Calculated properties

We ran DD-r²SCAN on a Te_{O} center in bixbyite indium(III) oxide (total spin moment of 1 μB in the +3 charge state and 0 μB in the +2 charge state, with a metastable structure in the +2 charge state) (remark: it has rearranged away from the named sites; one charge is never the lowest (negative U); such barriers missed their lab check, and real ones can be far lower) and found that its Marcus barrier for electron capture in charge state +3 is 0.02 eV.